{"compound": "uncovered (111) face of CoSi₂ with a terminal silicon–cobalt–silicon trilayer", "system": "Si atom (in Cl5Si2; bonded to 2 Cl and Si, and to Co of the surface) of reacted Si2Cl6 (split into Cl5Si2 (on Co) and Cl (on Co and Si)), surface concentration Γ = 0.91 nm⁻²", "method": "PBEsol ΔSCF on r2SCAN+rVV10 geometries", "remark": "its lab check passed, but had no case like this; other products may be lower", "Si 2p3/2 core-level binding energy relative to E_F (calibrated against one experimental peak) [eV]": 100.73, "ΔBE(Si 2p3/2) vs. the substrate peak [eV]": 1.16}
{"compound": "the gas-phase dissociative ionization e⁻ + SeF4 → SeF3 + F⁺ + 2 e⁻", "method": "ωB97M-V//ωB97X-D3(BJ)", "remark": "not checked against measurements", "thermochemical threshold at 0 K [eV]": 21.29}
{"compound": "mono-H-terminated Si(100)-(2×1) (one H bonded to each dimer atom)", "system": "etch step (*Si)2(*SiH)SiH + HF(g) + H2O(g) → (*Si)2(*SiH)SiF + H2(g) + H2O(g) (HF replacing H, with H2O as the proton's relay), lateral cell area of 1.18 nm²", "method": "r2SCAN+rVV10", "zero-point correction to the activation barrier from the adsorbed state [eV]": -0.08, "ZPE correction to E_TS (referenced to separated reactants) [eV]": 0.10, "zero-point energy correction to the co-adsorption energy of the reactant pair before reaction [eV]": 0.17, "ΔZPE of reaction (separated reactants → separated products) [eV]": -0.12}
{"compound": "Si(CH₃)₃(OH)* → Si(CH₃)₃* + OH* on Mo(110)", "method": "RPBE//rev-vdW-DF2", "remark": "not checked against measurements", "reaction energy with each species adsorbed separately [eV]": -0.17}